We ran r2SCAN+U shifted to the HSE06 gap on Ba1 Cs1 F6 Ti1 (Imma, no. 74) and found that its RI at 589 nm (along a) is 1.48, its RI at 589 nm (along b) is 1.51 and its c-axis refractive index at 589 nm is 1.51.
We ran r2SCAN+U shifted to the HSE06 gap on In1 O5 P1 V1 (P1̄, no. 2) and found that its RI at 589 nm (close to the ab-plane normal) is 1.99, its refractive index for 589 nm light polarised at an angle of 29° to the a-axis is 2.03 and its index of refraction at 589 nm along a principal axis tilted 24° from b is 2.12.
When KFePt3O8 (Cm) is calculated with r2SCAN shifted to the HSE06 gap, the refractive index at 5° from [001] at a wavelength of 589 nm is 2.50, the refractive index at 589 nm nearly normal to the bc plane is 2.62 and the RI at 589 nm (along b) is 2.73.
When Mg2 Mn1 O6 Ta1 (P1, no. 1) is calculated with r2SCAN+U shifted to the HSE06 gap, the refractive index for 589 nm light polarised at an angle of 62° to the a-axis is 2.01, the refractive index at 15° from [001] at a wavelength of 589 nm is 2.16 and the refractive index for 589 nm light polarised at an angle of 32° to the a-axis is 2.18.
When Mn3Fe5O12 (P1) is calculated with r2SCAN+U shifted to the HSE06 gap, the RI at 589 nm (close to the ab-plane normal) is 2.48, the refractive index for 589 nm light polarised at an angle of 15° to the a-axis is 2.57 and the index of refraction at 589 nm along a principal axis tilted 10° from b is 2.66.
We ran r2SCAN+rVV10 shifted to the HSE06 gap on Br2 I1 O1 Rb5 (Immm, no. 71) and found that its RI at 589 nm (along a) is 1.68, its RI at 589 nm (along b) is 1.69 and its c-axis refractive index at 589 nm is 1.68.
When Ga3 Os1 (P4₂/mnm, no. 136) is calculated with r2SCAN shifted to the HSE06 gap, the n_⊥c (λ = 589 nm) is 4.25 and the c-axis refractive index at 589 nm is 4.81.
When Hg4 Se6 Si1 (Cc, no. 9) is calculated with r2SCAN+rVV10 shifted to the HSE06 gap, the refractive index for 589 nm light polarised at an angle of 34° to the a-axis is 3.12, the RI at 589 nm (along b) is 3.21 and the refractive index at 53° from [001] at a wavelength of 589 nm is 3.30.
When Cl1 O4 Rb1 S1 Zn1 (P2₁/c, no. 14) is calculated with r2SCAN shifted to the HSE06 gap, the RI at 589 nm (along b) is 1.57, the refractive index at 16° from [001] at a wavelength of 589 nm is 1.57 and the refractive index for 589 nm light polarised at an angle of 10° to the a-axis is 1.61.
We ran r2SCAN+rVV10 shifted to the HSE06 gap on Cs1 Hg2 Se4 Tl1 (I222, no. 23) and found that its RI at 589 nm (along a) is 3.16, its RI at 589 nm (along b) is 2.90 and its c-axis refractive index at 589 nm is 2.57.
When Br1 I1 Na1 Tl1 (R3m, no. 160) is calculated with r2SCAN shifted to the HSE06 gap + SOC, the n_⊥c (λ = 589 nm) is 2.18 and the c-axis refractive index at 589 nm is 2.33.
We ran r2SCAN+rVV10 shifted to the HSE06 gap on CsAg2SbCl6 (R3) and found that its n_⊥c (λ = 589 nm) is 2.04 and its c-axis refractive index at 589 nm is 2.01.
We ran r2SCAN+U shifted to the HSE06 gap on Mn1 Na2 O6 Si2 (Pnnm, no. 58) and found that its RI at 589 nm (along a) is 1.64, its RI at 589 nm (along b) is 1.64 and its c-axis refractive index at 589 nm is 1.63.
We ran r2SCAN shifted to the HSE06 gap on K2CdSn (Cmcm) and found that its RI at 589 nm (along a) is 2.47, its RI at 589 nm (along b) is 5.11 and its c-axis refractive index at 589 nm is 4.46.
When K2 Mo1 Na1 O4 (I4̄, no. 82) is calculated with r2SCAN+U shifted to the HSE06 gap, the n_⊥c (λ = 589 nm) is 1.88 and the c-axis refractive index at 589 nm is 1.80.
We ran r2SCAN+rVV10 shifted to the HSE06 gap on Br3 Cs1 In2 (Pmc2₁, no. 26) and found that its RI at 589 nm (along a) is 2.74, its RI at 589 nm (along b) is 2.50 and its c-axis refractive index at 589 nm is 2.41.
We ran r2SCAN+U shifted to the HSE06 gap on Co2InSnO6 (R3) and found that its n_⊥c (λ = 589 nm) is 2.31 and its c-axis refractive index at 589 nm is 2.26.
We ran r2SCAN+rVV10 shifted to the HSE06 gap on C₁₅H₁₄N₄O (P2₁, no. 4) and found that its RI at 589 nm (along b) is 1.69, its refractive index for 589 nm light polarised at an angle of 16° to the a-axis is 1.84 and its refractive index at 36° from [001] at a wavelength of 589 nm is 2.19.
We ran r2SCAN+rVV10 shifted to the HSE06 gap on Au1 K1 Mg1 Se2 (Cmme, no. 67) and found that its RI at 589 nm (along a) is 2.43, its RI at 589 nm (along b) is 2.45 and its c-axis refractive index at 589 nm is 2.47.
When Ba1 Cl5 K1 Mn1 (C2/c, no. 15) is calculated with r2SCAN+U+rVV10 shifted to the HSE06 gap, the refractive index for 589 nm light polarised at an angle of 6° to the a-axis is 1.61, the RI at 589 nm (close to the ab-plane normal) is 1.62 and the RI at 589 nm (along b) is 1.63.
When Co2 Nb2 O7 (C2/m, no. 12) is calculated with r2SCAN+U shifted to the HSE06 gap, the refractive index for 589 nm light polarised at an angle of 22° to the a-axis is 2.07, the refractive index at 33° from [001] at a wavelength of 589 nm is 2.11 and the RI at 589 nm (along b) is 2.16.
We ran r2SCAN+rVV10 shifted to the HSE06 gap on C₁₈H₂₄N₁₀O₁₂Zn (P1̄, no. 2) and found that its index of refraction at 589 nm along a principal axis tilted 24° from b is 1.51, its refractive index for 589 nm light polarised at an angle of 40° to the a-axis is 1.85 and its refractive index at 36° from [001] at a wavelength of 589 nm is 2.04.
We ran r2SCAN shifted to the HSE06 gap on Ag1 F6 In1 Na1 (P4₂nm, no. 102) and found that its n_⊥c (λ = 589 nm) is 1.66 and its c-axis refractive index at 589 nm is 1.57.
We ran r2SCAN+rVV10 shifted to the HSE06 gap on C₄H₇NO₆P₂S₂ (P1̄, no. 2) and found that its refractive index for 589 nm light polarised at an angle of 20° to the a-axis is 1.66, its refractive index at 47° from [001] at a wavelength of 589 nm is 1.84 and its index of refraction at 589 nm along a principal axis tilted 23° from b is 1.99.